At the r2SCAN shifted to the HSE06 gap level, BiSnF5 (space group Cm, #8) shows a n(589 nm) at 18° from the a axis of 1.83, a refractive index (589 nm, 41° from c) of 1.87 and a refractive index at 589 nm for light polarized along b of 1.90. According to r2SCAN shifted to the HSE06 gap, NaPrCu2F8 (space group I422, #97) has a refractive index at 589 nm (E ⊥ c) of 1.49 and a c-axis refractive index at 589 nm of 1.51. According to r2SCAN shifted to the HSE06 gap, La3AuSiS7 (space group P6_3, #173) has a refractive index at 589 nm (E ⊥ c) of 2.76 and a c-axis refractive index at 589 nm of 2.70. According to r2SCAN+U shifted to the HSE06 gap, RaW(PO4)2 (space group C2/m, #12) has a refractive index at 589 nm for light polarized at 13° to b of 1.80, a refractive index (589 nm, 26° from c) of 1.81 and a n(589 nm) at 29° from the a axis of 1.86. At the r2SCAN shifted to the HSE06 gap level, Sr7GeN6 (space group Pbcn, #60) shows a refractive index for 589 nm light polarised parallel to the a-axis of 2.60, a refractive index at 589 nm for light polarized along b of 2.58 and a c-axis refractive index at 589 nm of 2.59. According to r2SCAN+rVV10 shifted to the HSE06 gap, AlSiTe3 (space group P-31m, #162) has a refractive index at 589 nm (E ⊥ c) of 4.07 and a c-axis refractive index at 589 nm of 3.24. According to r2SCAN+rVV10 shifted to the HSE06 gap, Ba2ZnTeSe5 (space group Cmc2_1, #36) has a refractive index for 589 nm light polarised parallel to the a-axis of 5.15, a refractive index at 589 nm for light polarized along b of 3.52 and a c-axis refractive index at 589 nm of 3.85. At the r2SCAN+rVV10 shifted to the HSE06 gap level, Tl2ThCl6 (space group P2_1/c, #14) shows a n(589 nm) at 25° from the a axis of 1.93, a refractive index at 589 nm for light polarized along b of 1.93 and a refractive index (589 nm, 59° from c) of 1.94.